DFT results

At the ωB97M-V//PBE0-D3(BJ) level, the gas-phase reaction Hf(SiMe3)(OMe)3 → Hf(OMe)3 + SiMe3 (remark: not checked against measurements) shows a reaction Gibbs free energy at 700 K and 1 bar of 139 kJ mol⁻¹. At the r²SCAN on HSE06 geometries level, P on Si's site next to a vacancy of Si in 3C-SiC [F-43m] (3C polytype, charge -1, spin 1, about Cs symmetry, nucleus: C with 3 Si at 1.82 to 1.83 Å, 3.32 Å from the atom with the most spin) shows a spin density integrated over the atom's Voronoi cell of 0.512 electrons. At the HSE06 level, the P_N–Mg_Ga pair in wurtzite gallium nitride (charge 0, spin 1/2, about C3v symmetry, nucleus: Ga with 4 N at 1.91 to 1.96 Å, 3.74 Å from the atom with the most spin, mean of 6 alike) (remark: the isotropic part lacks core polarization) shows an isotropic hyperfine parameter a(⁶⁹Ga) of -7.72 MHz and an axial hyperfine coupling constant b of ⁶⁹Ga (with A∥ = a + 2b) of 0.25 MHz. According to B3LYP-D4/C-PCM, the hydrolysis of the Si-H bond of SiH(GeH3)2-H (a cluster model of SiGe) by water assisted by NH3 in aqueous solution (with 3 extra explicit water molecules and 1 M etchant, via an associative route) (remark: this method missed its lab check; rough, as its top isn't a saddle) has a ΔG(lower → upper point) at T = 25 °C using the barrier-determining pair from ωB97M-V of 116.4 kJ mol⁻¹.